First-principles data

monoclinic ordered Mg0.5Cd0.25Zn0.25O (#8) | WC | average electron effective mass 0.21 m_e
monoclinic ordered In0.2Ga0.4Al0.4Sb (#8) | r2SCAN meta-GGA | average electron effective mass 0.04 m_e
orthorhombic K2PbO3 (#63) | DFT-LDA | average electron effective mass 0.43 m_e
hexagonal BN (#187) | DFT-LDA | average electron effective mass 0.77 m_e
B3C6PN2 (P1) | GGA-PBE | average electron effective mass 0.43 m_e
monoclinic InSe (C2/m), sheet, 1 layer | PBE+D3 | average electron effective mass 0.32 m_e
trigonal Mg2SnZn9O12 (#157) | DFT-LDA | average electron effective mass 0.27 m_e
monoclinic ordered Sc0.125Al0.625In0.25N (#10) | GGA-PBEsol | average electron effective mass 0.50 m_e
rhombohedral PbSnSTe (#160) | GLLB-SC | average electron effective mass 0.16 m_e
orthorhombic Sn9Pb3O16 (#21) | r2SCAN meta-GGA | average electron effective mass 0.31 m_e
rhombohedral ordered Si0.5Ge2.5N4 (#166) | GLLB-SC | average electron effective mass 0.23 m_e
orthorhombic CdInGaS4 (#40) | r2SCAN meta-GGA | average electron effective mass 0.23 m_e
monoclinic HfSn2Se6 (#12), isolated sheet, 1 layer thick | PBE+D3(BJ) | average electron effective mass 0.42 m_e
LaScNb2O8 (I-4) | r2SCAN meta-GGA (remark: doubtful) | average electron effective mass 3.80 m_e
monoclinic Na3InCo2O6 (#12) | GGA-PBEsol | average electron effective mass 1.97 m_e
tetragonal Sc2AsPO8 (#119) | r2SCAN meta-GGA | average electron effective mass 0.89 m_e
monoclinic Bi3SbSeTe5 (#8), isolated sheet, 3 layers thick | PBE+D3(BJ) | average electron effective mass 0.11 m_e
HfPbGeSiO8 (P-1) | r2SCAN meta-GGA | average electron effective mass 0.37 m_e
monoclinic ordered GaTe0.5Se0.25S0.25 (#8) | rev-vdW-DF2 | average electron effective mass 0.16 m_e
rhombohedral ScInAl2O6 (#146) | PW91 | average electron effective mass 0.43 m_e
hexagonal MoTe2 | rev-vdW-DF2 | average electron effective mass 0.49 m_e
rhombohedral ordered NaTa0.5Nb0.5O3 (#146) | vdW-DF-cx | average electron effective mass 0.70 m_e
hexagonal ordered InTe0.5Se0.5 (#186), isolated sheet, 1 layer thick | r2SCAN+D3(BJ) | average electron effective mass 0.19 m_e
ε-MoO3, isolated sheet, 1 layer thick | rev-vdW-DF2 | average electron effective mass 0.60 m_e
BiSb3Se2Te4 (Cm), sheet, 1 layer | PBE+D4 | average electron effective mass 0.10 m_e
cubic BaSrZnTeO6 (#216) | revPBE | average electron effective mass 0.23 m_e
monoclinic Ge2Si2N4SO (#8) | PBEsol+D3 | average electron effective mass 0.50 m_e
rhombohedral ordered TlCl0.5Br0.5 (#166) | DFT-LDA (remark: doubtful) | average electron effective mass 0.29 m_e
monoclinic ZrSnGe4Si2O16 (#8) | r2SCAN meta-GGA | average electron effective mass 0.35 m_e
monoclinic BiSbTe3 (#10), isolated sheet, 1 layer thick | PBE+D3(BJ) | average electron effective mass 0.10 m_e
monoclinic ordered SnS1.5Te0.25Se0.25 (#8) | r2SCAN meta-GGA | average electron effective mass 0.36 m_e
rhombohedral ScLa2FeO6 (#148) | PBE+U (remark: not the ground state; doubtful) | average electron effective mass 1.85 m_e